Formula, Case, Functional, Remark, Result
amorphous Al2O3 on amorphous InGa3Zn2O8, O atom (bonded to 2 Al at 1.74 to 1.82 Å and 1 Ga at 1.83 Å; 4.8 Å from the defect's centre; 0.2 Å into the amorphous Al2O3 from the interface) at an O vacancy (charge 0; 0.2 Å into the amorphous InGa3Zn2O8 from the interface) in a stack, r²SCAN ΔSCF on HSE06 geometries, atoms' shifts narrowly missed their lab check; one small model of the interface, defect-induced shift in the O 1s binding energy of the same atom 0.28 eV
amorphous Ga-Zn oxide (Ga:Zn = 2:1), "O atom (neighbours Ga at 1.83 Å (which has 4 O), Ga at 1.87 Å (4 O), Zn at 1.94 Å (3 O); 2.61 Å from the defect) at interstitial H (charge -1; as H on metal; nearest metals Zn at 1.6 Å, Zn at 1.7 Å, Zn at 2.8 Å, Ga at 3.0 Å and Zn at 3.1 Å)", HSE06 ΔSCF on r²SCAN geometries, "not checked against measurements; a learned potential made the glass; usually not the lowest form at this charge; without the cell's charged background, about 0.2 eV higher per unit of positive charge", O 1s core-level binding energy shift relative to the O average in the defect-free film 0.13 eV
pristine Pt(111), "O atom (bonded to O, and to Pt of the surface) of intact adsorbed O2, coverage 0.94 per nm²", RPBE ΔSCF on r²SCAN+rVV10 geometries, not checked against measurements, O 1s BE shift from O with 2 bonded H neighbors in H2O vapor (WF of the adsorbate-free surface added) -3.72 eV
Al2O3 film on the GaN(0001) substrate, O atom (bonded to 3 Al at 1.85 to 1.89 Å; 2.8 Å from the defect's centre; 3.5 Å into the amorphous Al2O3 from the interface at the N face (000-1) of GaN) at interstitial H (charge +1; 5.3 Å into the amorphous Al2O3 from the interface at the N face (000-1) of GaN) in a stack, r²SCAN ΔSCF on HSE06 geometries, atoms' shifts narrowly missed their lab check; one small model of the interface; the glass has partly ordered; includes a wider rearrangement of the stack, defect-induced shift in the O 1s binding energy of the same atom 0.37 eV